First-principles data

When gas-phase SnCl$_{3}$Br fragmenting into SnCl$_{3}$ and atomic bromine is calculated with B2GP-PLYP-D3(BJ)//ωB97X-D3(BJ) (remark: not checked against measurements), the bond dissociation energy at 0 K is 3.00 eV.
We ran ωB97M-V//ωB97X-D3(BJ) on gas-phase PtOF$_{2}$ fragmenting into PtF$_{2}$ and atomic oxygen (remark: not checked against measurements) and found that its bond dissociation energy at 0 K is 2.26 eV.
When the gas-phase dissociation RhCp(C4H6) → RhCp + 1,3-C4H6 (ligand: butadiene) is calculated with ωB97M-V//ωB97X-D3(BJ) (remark: not checked against measurements), the bond dissociation energy at 0 K is 3.05 eV.
When the gas-phase dissociation SiH3(CH2tBu) → SiH3 + CH2tBu is calculated with CCSD(T)//ωB97X-D3(BJ) (remark: not checked against measurements), the bond dissociation energy at 0 K is 3.62 eV.
When gas-phase TiFCl$_{3}$ fragmenting into TiFCl$_{2}$ and atomic chlorine is calculated with ωB97M-V//ωB97X-D3(BJ) (remark: not checked against measurements), the bond dissociation energy at 0 K is 3.67 eV.
We ran ωB97M-V//ωB97X-D3(BJ) on bond scission in a free ZnCl$_{2}$(C$_{2}$H$_{4}$) molecule to form ZnCl$_{2}$ and C$_{2}$H$_{4}$ (remark: not checked against measurements) and found that its bond dissociation energy at 0 K is 0.33 eV.
When gas-phase WOBr$_{4}$ fragmenting into WOBr$_{3}$ and atomic bromine is calculated with CCSD(T)//ωB97X-D3(BJ) (remark: not checked against measurements; some of this molecule's thresholds have a large triples correction), the bond dissociation energy at 0 K is 2.06 eV.
When the Fe + S dissociation channel of the isolated FeS molecule is calculated with B2GP-PLYP-D3(BJ)//ωB97X-D3(BJ) (remark: not checked against measurements), the bond dissociation energy at 0 K is 2.85 eV.
We ran PBE0-D3(BJ)//ωB97X-D3(BJ) on gas-phase SiH(OH) fragmenting into Si(OH) and atomic hydrogen (remark: not checked against measurements) and found that its bond dissociation energy at 0 K is 2.97 eV.
We ran CCSD(T)//ωB97X-D3(BJ) on gas-phase SnFCl fragmenting into SnF and atomic chlorine (remark: not checked against measurements) and found that its bond dissociation energy at 0 K is 4.02 eV.
We ran r2SCAN-D4//ωB97X-D3(BJ) on the gas-phase dissociation RhMe(CO)4 → RhMe(CO)3 + CO (remark: not checked against measurements) and found that its bond dissociation energy at 0 K is 0.82 eV.
We ran ωB97M-V//ωB97X-D3(BJ) on scission of the bond to F in gaseous CF$_{3}$OCF=CF$_{2}$ yielding CF$_{3}$OCCF$_{2}$ (parent molecule: perfluoro(methyl vinyl ether)) (remark: not checked against measurements) and found that its bond dissociation energy at 0 K is 5.31 eV.